DFT results

- rhombohedral YHf3Rh4 (R-3m, #166): DFT-r2SCAN unscreened plasma energy of free electrons 3.69 eV, least unscreened plasma energy over polarisations 3.11 eV, lowest plasmon 12.68 eV, plasmonic quality −ε1/ε2 at 633 nm 0.15, sunlight absorbed by an opaque piece 43 %, daylight through a 10 nm film 30 %
- trigonal cobalt sulfate (P3121, #152): r2SCAN+U quadrupole coupling size (S) 0.457 MHz, highest NQR line (S) 0.243 MHz
- tetragonal Cu2Au5In (I4/mmm, #139): DFT-r2SCAN plasma frequency 7.15 eV, rms Fermi velocity 10.8 ×10⁵ m/s, resistivity times mean free path 10.8 ×10⁻¹⁶ Ω m², lowest plasma frequency 7.10 eV, highest plasma frequency 7.18 eV, resistivity times mean free path along best axis 10.7 ×10⁻¹⁶ Ω m²
- cubic Au3TaSe4 (P-43m, #215): r2SCAN+rVV10 bulk over shear modulus 2.13, longitudinal sound speed 2.61 km/s, transverse sound speed 1.40 km/s, mean sound speed 1.57 km/s, Debye temperature 155 K, minimum lattice thermal conductivity 0.33 W/(m K)